First-principles data

Within PBEsol, the (11-20) surface of In3Ga2P2Sb3 (R3m) (4.3 Å film) is found to have a conduction band minimum below the vacuum level of 3.77 eV.
Within rVV10, an isolated sheet of CoFCl (P2$_{1}$/m, no. 11) (2-layer) is found to have a conduction band minimum below the vacuum level of 5.95 eV.
Within LDA, the (100) face of Hg$_{2}$Zn$_{3}$S$_{5}$ (Imm2, no. 44) (thickness t = 7.8 Å) is found to have a conduction band minimum below the vacuum level of 4.50 eV.
Within PBEsol, the (001) face of Sr$_{5}$Se$_{4}$Te (I4/m, no. 87) (thickness t = 12.6 Å) is found to have a conduction band minimum below the vacuum level of 2.54 eV.
The (11$\bar{2}$0) face of YLuO$_{3}$ (R3c, no. 161) (thickness t = 5.7 Å) was studied in r2SCAN, where its conduction band minimum below the vacuum level equals 1.75 eV.
The (110) surface of LiMnF4 (P21/c) (8.5 Å film) was studied in WC, where its conduction band minimum below the vacuum level equals 5.15 eV.
Within LDA, a sheet of ZrSn2S2Se4 (C2/m) (1 layer) is found to have a conduction band minimum below the vacuum level of 5.86 eV.
The (100) face of LaCoSb$_{2}$ (P4/nmm, no. 129) (thickness t = 4.3 Å) was studied in r2SCAN, where its conduction band minimum below the vacuum level equals 4.21 eV.
The (100) face of Hf$_{2}$N$_{2}$O (C2/m, no. 12) (thickness t = 11.1 Å) was studied in PBEsol, where its conduction band minimum below the vacuum level equals 3.02 eV.
Within r2SCAN+rVV10, the (11$\bar{2}$0) face of MgPbSe$_{2}$ (R3m, no. 160) (thickness t = 12.0 Å) is found to have a conduction band minimum below the vacuum level of 3.11 eV.
Measurements on CdSe (wurtzite, P63mc) find an electron affinity of 4.95 eV (300 K). The (10-10) surface of wurtzite CdSe (P63mc) (3.7 Å film) was studied in HSE06@PBE, where its conduction band minimum below the vacuum level equals 3.65 eV.
The (010) face of Cd$_{5}$Se$_{3}$Te$_{2}$ (R3m, no. 160) (thickness t = 8.8 Å) was studied in HISS, where its conduction band minimum below the vacuum level equals 3.88 eV.
Within r2SCAN, the (100) face of Cs$_{2}$SnCl$_{3}$Br (I4mm, no. 107) (thickness t = 13.7 Å) is found to have a conduction band minimum below the vacuum level of 2.37 eV.
The (001) surface of Sc4GaN5 (Immm) (7.8 Å film) was studied in HSE06, where its conduction band minimum below the vacuum level equals 2.30 eV.
Within HSE06, the (110) face of MgCuP (F$\bar{4}$3m, no. 216) (thickness t = 4.1 Å) is found to have a conduction band minimum below the vacuum level of 2.75 eV.
The (100) surface of HfFeNiSi2 (I-4m2) (3.7 Å film) was studied in HISS (remark: doubtful), where its conduction band minimum below the vacuum level equals 3.97 eV.
A sheet of InAlCl6 (C2) (3 layers) was studied in HSE06+D3, where its conduction band minimum below the vacuum level equals 3.55 eV.
The (11-20) surface of Ba2SH2 (P-3m1) (8.9 Å film) was studied in TPSS, where its conduction band minimum below the vacuum level equals 1.19 eV.
An isolated sheet of Hf$_{2}$ZrTiSe$_{8}$ (C2/m, no. 12) (layer number N = 1) was studied in rVV10, where its conduction band minimum below the vacuum level equals 5.39 eV.
Within LDA, the (100) surface of Ga2Al3P5 (C2) (17.3 Å film) is found to have a conduction band minimum below the vacuum level of 4.76 eV.
The (11-20) surface of CsLuTe2 (P63/mmc) (11.0 Å film) was studied in r2SCAN, where its conduction band minimum below the vacuum level equals 2.40 eV.
Within HSE06, the (010) face of SrTaF$_{7}$ (P2$_{1}$/m, no. 11) (thickness t = 14.4 Å) is found to have a conduction band minimum below the vacuum level of 3.28 eV.
Within GAM, an isolated sheet of AlBiSe (P2$_{1}$/m, no. 11) (layer number N = 1) is found to have a conduction band minimum below the vacuum level of 3.00 eV.
The (001) face of europium(II) molybdate (I4$_{1}$/a, no. 88) (thickness t = 8.6 Å) was studied in PBEsol, where its conduction band minimum below the vacuum level equals 3.74 eV.